bare W(110), WCl5 adsorbed on a full inhibitor layer of butanethiol (bound by BuSH → C4H9S* + ½ H2; 6.1 per nm²), 1.48 nm² cell
functional: transition-state theory on r2SCAN+rVV10
remark: not checked against measurements; the adsorbed precursor is ionized, so this holds only at about one per cell; with estimated vibrations
Arrhenius activation energy of molecular desorption at 400 °C: 1.03 eV
base-10 logarithm of the rate constant for desorption of the intact molecule in s⁻¹ at 250 °C: 7.0
base-10 logarithm of the rate constant for desorption of the intact molecule in s⁻¹ at 400 °C: 9.2
base-10 logarithm of the rate constant for desorption of the intact molecule in s⁻¹ at 550 °C: 10.6

amorphous HfO2 with 6.7 OH per nm², diethylzinc adsorbed on a full inhibitor layer of (dimethylamino)trimethylsilane (bound by SiMe3(NMe2) + H* → SiC3H9* + C2H7N; 2.5 per nm²), less one molecule per cell,, 1.19 nm² cell
functional: transition-state theory on optB88-vdW//r2SCAN+rVV10
remark: not checked against measurements; one patch of a glass that a learned potential made; with estimated vibrations
Arrhenius activation energy of molecular desorption at 250 °C: 0.98 eV
base-10 logarithm of the rate constant for desorption of the intact molecule in s⁻¹ at 150 °C: 6.4
base-10 logarithm of the rate constant for desorption of the intact molecule in s⁻¹ at 250 °C: 8.6
base-10 logarithm of the rate constant for desorption of the intact molecule in s⁻¹ at 350 °C: 10.1

clean copper (111) surface, HfCl4 adsorbed on a full inhibitor layer of 1,2-ethanedithiol (bound by ethanedithiol → C2H5S2* + ½ H2; 6.1 per nm²), less one molecule per cell,, 1.48 nm² surface unit cell
functional: transition-state theory on rev-vdW-DF2//r2SCAN+rVV10
remark: not checked against measurements; the reference layer relaxed to a lower form; with estimated vibrations
Arrhenius activation energy of molecular desorption at 250 °C: 1.04 eV
base-10 logarithm of the rate constant for desorption of the intact molecule in s⁻¹ at 150 °C: 4.4
base-10 logarithm of the rate constant for desorption of the intact molecule in s⁻¹ at 250 °C: 6.8
base-10 logarithm of the rate constant for desorption of the intact molecule in s⁻¹ at 350 °C: 8.4

amorphous SiO2 with 4.1 OH per nm², dicobalt hexacarbonyl tert-butylacetylene adsorbed on a full inhibitor layer of (dimethylamino)trimethylsilane (bound by SiMe3(NMe2) + H* → SiC3H9* + C2H7N; 2.8 per nm²), less one molecule per cell,, 1.45 nm² cell
functional: transition-state theory on ωB97M-V//r2SCAN+rVV10
remark: not checked against measurements; its electronic state is in doubt; one patch of a glass that a learned potential made; the slab has a lower form; with estimated vibrations
Arrhenius activation energy of molecular desorption at 250 °C: 0.83 eV
base-10 logarithm of the rate constant for desorption of the intact molecule in s⁻¹ at 150 °C: 9.1
base-10 logarithm of the rate constant for desorption of the intact molecule in s⁻¹ at 250 °C: 11.0
base-10 logarithm of the rate constant for desorption of the intact molecule in s⁻¹ at 350 °C: 12.2

H-terminated Ru(0001) with one H atom in every fcc hollow, MoOCl4 adsorbed, 1.01 nm² surface unit cell
functional: transition-state theory on optB88-vdW//r2SCAN+rVV10
remark: not checked against measurements; another reaction may be faster; crowded by its periodic images; the adsorbed molecule is an ion
Arrhenius activation energy of molecular desorption at 250 °C: 0.87 eV
base-10 logarithm of the rate constant for desorption of the intact molecule in s⁻¹ at 150 °C: 6.0
base-10 logarithm of the rate constant for desorption of the intact molecule in s⁻¹ at 250 °C: 8.0
base-10 logarithm of the rate constant for desorption of the intact molecule in s⁻¹ at 350 °C: 9.3
base-10 logarithm of the rate constant for desorption of the intact molecule in s⁻¹ at 450 °C: 10.2

NH-covered TiN(111) with one group on every site that the next nitrogen layer would occupy, MoOCl4 adsorbed, 0.93 nm² surface unit cell
functional: transition-state theory on rev-vdW-DF2//r2SCAN+rVV10
remark: not checked against measurements; crowded by its periodic images; the adsorbed molecule is an ion
Arrhenius activation energy of molecular desorption at 250 °C: 2.23 eV
base-10 logarithm of the rate constant for desorption of the intact molecule in s⁻¹ at 150 °C: -9.9
base-10 logarithm of the rate constant for desorption of the intact molecule in s⁻¹ at 250 °C: -4.8
base-10 logarithm of the rate constant for desorption of the intact molecule in s⁻¹ at 350 °C: -1.4
base-10 logarithm of the rate constant for desorption of the intact molecule in s⁻¹ at 450 °C: 1.1

clean molybdenum (110) surface, MoO2Cl2 adsorbed on a full inhibitor layer of butyltrihydroxysilane (bound by Si(nBu)(OH)3 → SiC4H11O3* + ½ H2; 5.2 per nm²), 1.54 nm² surface unit cell
functional: transition-state theory on optB88-vdW//r2SCAN+rVV10
remark: not checked against measurements; the adsorbed precursor is ionized, so this holds only at about one per cell; the reference layer relaxed to a lower form; with estimated vibrations
Arrhenius activation energy of molecular desorption at 400 °C: 0.85 eV
base-10 logarithm of the rate constant for desorption of the intact molecule in s⁻¹ at 250 °C: 8.2
base-10 logarithm of the rate constant for desorption of the intact molecule in s⁻¹ at 400 °C: 10.1
base-10 logarithm of the rate constant for desorption of the intact molecule in s⁻¹ at 550 °C: 11.2

Si(100)-(2×1) with one Si–NH2 and one Si–H per dimer and all Si–NH2 sites along the same edge of the row, HfCl4 adsorbed on a full inhibitor layer of butanethiol (bound by BuSH + NH2* → C4H9S* + NH3; 3.4 per nm²), less one molecule per cell,, 1.18 nm² surface unit cell
functional: transition-state theory on ωB97M-V//r2SCAN+rVV10
remark: not checked against measurements; with estimated vibrations
Arrhenius activation energy of molecular desorption at 250 °C: 1.57 eV
base-10 logarithm of the rate constant for desorption of the intact molecule in s⁻¹ at 150 °C: -0.5
base-10 logarithm of the rate constant for desorption of the intact molecule in s⁻¹ at 250 °C: 3.1
base-10 logarithm of the rate constant for desorption of the intact molecule in s⁻¹ at 350 °C: 5.5

amorphous Al2O3 with 7.2 OH per nm², MoCl5 adsorbed on a full inhibitor layer of phenylphosphonic acid (bound by PhPO3H2 + OH* → PC6H6O3* + H2O; 3.6 per nm²), less one molecule per cell,, 1.11 nm² cell
functional: transition-state theory on HSE06-D3(BJ)//r2SCAN+rVV10
remark: not checked against measurements; one patch of a glass that a learned potential made; the reference layer relaxed to a lower form; the slab has a lower form; with estimated vibrations
Arrhenius activation energy of molecular desorption at 400 °C: 1.25 eV
base-10 logarithm of the rate constant for desorption of the intact molecule in s⁻¹ at 250 °C: 7.2
base-10 logarithm of the rate constant for desorption of the intact molecule in s⁻¹ at 400 °C: 9.9
base-10 logarithm of the rate constant for desorption of the intact molecule in s⁻¹ at 550 °C: 11.6